Within PBEsol, the (010) surface of In2GaP2Sb in Imm2 (18.8 Å film) is found to have a specific surface energy of 0.7 J/m².
Indium substituting for magnesium (next to 8 Mg and 4 Sc) in Mg5Sc4 in I4/mmm (x_In = 10%) was studied in MN12-SX, where its mean density of states in a window of roughly ±0.4 eV centred on EF equals 0.752 states/eV per atom.